Calculated properties

We ran r2SCAN ΔSCF on a Bi-for-Ga substitution (Bi_Ga) in ZB gallium arsenide (charge 0, atom: Ga with 4 As at 2.42 to 2.46 Å, 4.1 Å from the defect) (remark: such values missed their lab check, which had only other elements; one k-point can split like atoms by about 0.3 eV) and found that its Ga 2p core-level shift relative to the perfect crystal is -0.01 eV, its initial-state component of the gallium 2p XPS chemical shift, referenced to the defect-free host is 0.02 eV and its core-hole screening component of the gallium 2p XPS chemical shift vs. the defect-free crystal is -0.03 eV.